Calculated properties

Compound, Symmetry, Method, Result
Fe2PdPt3Ni2, Pmmm, PW91, density of states within about 0.2 eV of the Fermi level 0.855 states/eV per atom; spin polarisation near the Fermi level -55.21 %; largest spin moment on one atom 3.139 μB
Ni4AuCuSn2 intermetallic, No. 166, revPBE, density of states within about 0.2 eV of the Fermi level 0.593 states/eV per atom